Bi₁₄MoO₂₄ [#1], Be at an interstitial site / r2SCAN, against HSE06's band edges / donor energy level below the bottom of the conduction band: 0.81 eV / ionisation energy of the defect's deepest level with respect to the closer band edge: 0.81 eV
TiSnO₄ [#109] / HSE06 hybrid DFT / calculated smallest valence-to-conduction band separation at the same k-point: 3.44 eV